Ga2O3 in the amorphous phase, Ga atom (bonded to 6 O; to 5 O without the defect; 3.56 Å from the defect) at interstitial H (charge -1; as a hydroxyl; nearest metals Ga at 2.4 Å, Ga at 2.4 Å, Ga at 2.8 Å, Ga at 3.2 Å and Ga at 3.4 Å) / HSE06 on r²SCAN geometries (remark: such values missed their lab check; a learned potential made the glass; metals trap two of the electrons, and in HSE06 such forms are almost never as stable as charge +1; includes a lasting rearrangement of the glass) / quadrupole coupling C_Q of ⁷¹Ga 6.9 MHz
InGaZnO4 in the amorphous phase, Ga atom (bonded to 4 O; 2.66 Å from the defect) at an O vacancy holding one H (charge -1; as H on metal; the missing O was bonded to 3 In and 1 Zn; nearest metals Zn at 1.7 Å, In at 2.0 Å, In at 2.3 Å, In at 2.3 Å and Zn at 3.0 Å) / LAK on r²SCAN geometries (remark: such values missed their lab check; a learned potential made the glass; it may ionize in a larger cell; metals trap two of the electrons, and in HSE06 such forms are almost never as stable as charge +1) / quadrupole coupling C_Q of ⁷¹Ga -18.0 MHz
a-InGaO (In:Ga = 1:1), Ga atom (bonded to 4 O; 2.80 Å from the defect) at interstitial H (charge +1; as a hydroxyl; nearest metals In at 2.6 Å, Ga at 2.8 Å, In at 2.8 Å, Ga at 3.0 Å and Ga at 3.0 Å) / DFT (r2SCAN) (remark: such values missed their lab check; a learned potential made the glass) / quadrupole coupling C_Q of ⁷¹Ga 22.0 MHz / field-gradient asymmetry η 0.34
amorphous phase of In-Ga-Zn-O with 1:1:4 cation stoichiometry, Ga atom (bonded to 4 O; 3.49 Å from the defect) at an O vacancy holding one H (charge -1; as H on metal; the missing O was bonded to 1 In and 3 Zn; nearest metals Zn at 1.6 Å, Zn at 1.8 Å, In at 2.0 Å, Zn at 2.1 Å and Zn at 3.5 Å) / DFT (r2SCAN) (remark: such values missed their lab check; a learned potential made the glass; it may ionize in a larger cell; metals trap two of the electrons, and in HSE06 such forms are almost never as stable as charge +1) / quadrupole coupling C_Q of ⁷¹Ga 15.8 MHz / field-gradient asymmetry η 0.55
amorphous phase of In-Ga-Zn-O with 2:1:1 cation stoichiometry, Ga atom (bonded to 4 O; 2.57 Å from the defect) at an O vacancy (charge +2; the missing O was bonded to 1 In and 2 Ga; nearest metals In at 2.0 Å, Ga at 2.6 Å, Ga at 2.7 Å, Zn at 3.1 Å and Zn at 3.3 Å) / DFT (r2SCAN) (remark: such values missed their lab check; a learned potential made the glass; the sign means little, as η is near 1) / quadrupole coupling C_Q of ⁷¹Ga -26.5 MHz / field-gradient asymmetry η 0.90
amorphous phase of In-Ga-Zn-O with 2:2:1 cation stoichiometry, Ga atom (bonded to 4 O; 2.32 Å from the defect) at interstitial H (charge -1; as a hydroxyl; nearest metals Ga at 2.3 Å, In at 2.4 Å, In at 2.4 Å, Zn at 2.5 Å and Ga at 2.5 Å) / LAK on r²SCAN geometries (remark: such values missed their lab check; a learned potential made the glass; it may ionize in a larger cell; metals trap two of the electrons, and in HSE06 such forms are almost never as stable as charge +1) / quadrupole coupling C_Q of ⁷¹Ga 17.1 MHz
amorphous phase of In-Ga-Zn-O with 1:3:2 cation stoichiometry, Ga atom (bonded to 5 O; 3.69 Å from the defect) at an O vacancy holding one H (charge +1; as H on metal; the missing O was bonded to 1 In, 1 Ga and 1 Zn; nearest metals Zn at 1.7 Å, Ga at 2.0 Å, In at 2.6 Å, Ga at 3.1 Å and Ga at 3.2 Å) / LAK on r²SCAN geometries (remark: such values missed their lab check; a learned potential made the glass) / quadrupole coupling C_Q of ⁷¹Ga -28.8 MHz
amorphous phase of In-Ga-Zn-O with 2:1:3 cation stoichiometry, Ga atom (bonded to 4 O; 2.83 Å from the defect) at interstitial H (charge -1; as H on metal; nearest metals In at 1.7 Å, Ga at 2.6 Å, Zn at 2.7 Å, Ga at 2.8 Å and Zn at 3.1 Å) / HSE06 on r²SCAN geometries (remark: such values missed their lab check; a learned potential made the glass; usually not the lowest form at this charge; includes a lasting rearrangement of the glass) / quadrupole coupling C_Q of ⁷¹Ga 16.9 MHz
amorphous phase of In-Ga-Zn-O with 1:3:6 cation stoichiometry, Ga atom (bonded to 4 O; 3.97 Å from the defect) at an O vacancy holding one H (charge -1; as H on metal; the missing O was bonded to 1 Ga and 2 Zn; nearest metals Ga at 1.5 Å, Zn at 1.7 Å, Zn at 1.8 Å, Zn at 2.7 Å and Ga at 3.3 Å) / HSE06 on r²SCAN geometries (remark: such values missed their lab check; a learned potential made the glass; metals trap two of the electrons, and in HSE06 such forms are almost never as stable as charge +1) / quadrupole coupling C_Q of ⁷¹Ga -17.6 MHz
a-GaZnO (Ga:Zn = 5:1), Ga atom (bonded to 4 O; 3.66 Å from the defect) at an O vacancy (charge 0; the missing O was bonded to 3 Ga; nearest metals Ga at 1.6 Å, Ga at 1.6 Å, Ga at 2.3 Å, Ga at 3.3 Å and Ga at 3.7 Å) / LAK on r²SCAN geometries (remark: such values missed their lab check; a learned potential made the glass; the sign means little, as η is near 1) / quadrupole coupling C_Q of ⁷¹Ga -16.1 MHz
amorphous In-Ga-Zn oxide (In:Ga:Zn = 1:4:1), Ga atom (bonded to 5 O; 3.92 Å from the defect) at an O vacancy holding two H (charge +2; as one H on metal and a hydroxyl; the missing O was bonded to 1 In and 2 Ga; nearest metals Ga at 1.6 Å, Ga at 2.0 Å, In at 2.6 Å, Ga at 3.2 Å and Ga at 3.3 Å) / DFT (r2SCAN) (remark: such values missed their lab check; a learned potential made the glass) / quadrupole coupling C_Q of ⁷¹Ga -9.8 MHz / field-gradient asymmetry η 0.50